| crystal | symmetry | method | result |
|---|---|---|---|
| LaCoP2 | P4/nmm | r2SCAN | mean La Bader volume 20.9 Å3; mean Co Bader volume 11.3 Å3; mean P Bader volume 20.2 Å3 |
| Rh4Pt2In2B | I4/mmm | r2SCAN | Re(ε) at 633 nm -5.3; Im(ε) at 633 nm 28 |